DFT results

Cu2GeS3 (Imm2) by DFT (r2SCAN) -> real part of the relative permittivity at 633 nm 8.7, imaginary permittivity ε″ at 633 nm 5.1
PbIBr2 (C2/m) by r2SCAN+rVV10 -> effective mass of electrons in the layer plane 3.7 mₑ, n-type DOS effective mass 8.3 mₑ, effective density of states in the conduction band at 300 K 6e+20 cm⁻³, spacing of the two lowest CBs 1.21 eV, mh* 2.1 mₑ, in-plane hole effective mass 1.4 mₑ
HoBa2O3Cl (P4/nmm) by DFT (r2SCAN) -> enthalpy of formation -3.29 eV/atom
PuRh3Na3S8 (R-3m) by DFT (r2SCAN) -> electron eff. mass (ab plane) 0.83 mₑ, effective electron mass in the c direction 2.5 mₑ
TiInSe2 (R3m) by DFT (r2SCAN) -> normalized first moment of the occupied Se 4p projected density of states about EF -3.62 eV
Ni6Fe5Cr (C2/m) by DFT (r2SCAN) -> dNN(Ni–Ni) 2.50 Å, minimum Cr–Fe interatomic distance 2.51 Å, dNN(Fe–Fe) 2.51 Å, minimum Fe–Ni interatomic distance 2.51 Å
Ti2MoCo (Fm-3m) by DFT (r2SCAN) -> intraband plasma frequency 5.09 eV, rms band velocity at the Fermi level 3.72 ×10⁵ m/s, bulk resistivity × electron mean free path 8.67 ×10⁻¹⁶ Ω m², current spin polarization 0.0 %
AlB2-type ScB2 by DFT (r2SCAN) -> interband imaginary permittivity ε″ at 3 eV 10, interband imaginary permittivity ε″ at 5 eV 6.9
HfLiNaO3 (C2/c) by DFT (r2SCAN) -> electric field gradient Vzz at Na -0.80 ×10²¹ V/m², EFG asymmetry (Na) 0.81, magnitude of the Na quadrupole coupling constant 2.01 MHz, highest NQR transition frequency for Na 1.11 MHz, electric field gradient Vzz at Li 0.29 ×10²¹ V/m², EFG asymmetry (Li) 0.07
VSr2O4 (P21/c) by r2SCAN+U -> minimum V–O interatomic distance 1.76 Å, minimum Sr–O interatomic distance 2.43 Å
Al4CON2 (I-42m) by r2SCAN shifted to the HSE06 gap -> RI at 589 nm (polarization ⊥ c) 2.17, nc(589 nm) 2.16
VMg2BiO6 (Pnma) by r2SCAN shifted to the HSE06 gap -> refractive index along the a axis at 589 nm 2.03, index of refraction along b at a wavelength of 589 nm 2.09, nc(589 nm) 2.08
RuTiCaO6 (P-3) by DFT (r2SCAN) -> average QTAIM charge of Ca 1.67 e, average QTAIM charge of Ti 2.32 e, average QTAIM charge of Ru 2.26 e, average QTAIM charge of O -1.04 e
Ru3Se8 (R-3) by DFT (r2SCAN) -> average volume of ruthenium atoms by Bader partitioning 15.4 Å3, average volume of selenium atoms by Bader partitioning 21.4 Å3
blödite-type Na2Co(SO4)2·4H2O by r2SCAN+U -> bulk modulus 39 GPa
CeRa3Se7 (Imm2) by r2SCAN+rVV10 -> average volume of radium atoms by Bader partitioning 31.2 Å3, average volume of cerium atoms by Bader partitioning 19.3 Å3, average volume of selenium atoms by Bader partitioning 34.9 Å3
AlCrIr2 (P4/mmm) by DFT (r2SCAN) -> total DOS at the Fermi energy calculated with SOC 0.33 per eV per atom, cohesive energy Ec including the spin-orbit interaction 5.57 eV/atom
Bi6YLa5 (C2/m) by r2SCAN+rVV10 -> enthalpy of formation -1.27 eV/atom
Ga2Pt6B (Fm-3m) by DFT (r2SCAN) (remark: elastically unstable) -> crystal density 16.7 g/cm3
PdSb2O6 (P42/mnm) by DFT (r2SCAN) -> electric field gradient Vzz at Sb -3.70 ×10²¹ V/m², EFG asymmetry (Sb) 0.04, magnitude of the Sb quadrupole coupling constant 48.6 MHz, highest NQR transition frequency for Sb 14.6 MHz
C4H6AuClN2 (P-1) by r2SCAN+rVV10 -> enthalpy of formation -0.13 eV/atom
IrLiNaF6 (P-31c), 193Ir Mössbauer effect by DFT (r2SCAN) -> Ir isomer shift relative to Ir metal -1.63 mm/s
ZnTbCsTeSe2 (Cmcm) by r2SCAN+rVV10 -> enthalpy of formation -1.53 eV/atom
MgTe (P63/mmc) by r2SCAN+rVV10 shifted to the HSE06 gap -> theoretical E_onset − Eg 1.28 eV, direct optical absorption onset E_onset at 10 μm⁻¹ 3.07 eV, α at 589 nm (direct transitions only) 0.00 per μm, theoretical maximum power conversion efficiency of a 0.5 μm thick solar cell from direct absorption 4.5 %
HfY6S8 (Fm-3m) by DFT (r2SCAN) -> average volume of yttrium atoms by Bader partitioning 15.0 Å3, average volume of hafnium atoms by Bader partitioning 14.1 Å3, average volume of sulfur atoms by Bader partitioning 28.0 Å3
Pt2ScSi (Cmcm) by DFT (r2SCAN) -> Sc-3d N(EF) per eV per Sc atom 0.31, Pt-5d N(EF) per eV per Pt atom 0.12, Si-3p N(EF) per eV per Si atom 0.26
GaPtYCa (Amm2) by DFT (r2SCAN) -> elastic constant C11 107 GPa, elastic constant C12 70.6 GPa, elastic constant C13 59.6 GPa, elastic constant C22 84.9 GPa, elastic constant C23 46.1 GPa, elastic constant C33 79.9 GPa
glaserite-type Na2BaMgP2O8 (P-3m1) by DFT (r2SCAN) -> shear elastic modulus 51.0 GPa, Young's modulus 129 GPa, Poisson's coefficient ν 0.26, crystal density 3.87 g/cm3, bulk modulus under hydrostatic loading 89.0 GPa, universal anisotropy index A^U 0.14
Er2MgGe2 (P4/mbm) by DFT (r2SCAN) -> colour parameter L* 75, CIE 1976 a* coordinate -2, CIELAB b* 1, C*ab 2
ZnAu3Pd12 (P4/mmm) by DFT (r2SCAN) -> shear elastic modulus 45.6 GPa, Young's modulus 126 GPa, Poisson's coefficient ν 0.38, crystal density 13.1 g/cm3, bulk modulus under hydrostatic loading 175 GPa, universal anisotropy index A^U 1.4
Y5Si2Sb2 (Cmce) by r2SCAN+rVV10 -> bulk modulus 65 GPa
Ga4SiO8 (C2/m) by DFT (r2SCAN) -> electric field gradient Vzz at Si -5.18 ×10²¹ V/m², EFG asymmetry (Si) 0.35